orthorhombic sodium monouranate (space group Pbam, no. 55), shear strain of +1.5% between the [010] and [100] directions | DFT-HSE06 (remark: doubtful) | conduction-band effective mass 7.06 m₀
La9Mn2Sn3 (space group P-3m1) | PET-OMat-S (machine-learned potential) | isotropic shear modulus μ (Hill approximation) 19.85 GPa | modulus of elasticity (Hill average) 51.00 GPa | elastic tensor component C11 67.37 GPa | elastic tensor component C12 27.55 GPa | elastic tensor component C13 23.65 GPa | elastic tensor component C33 70.76 GPa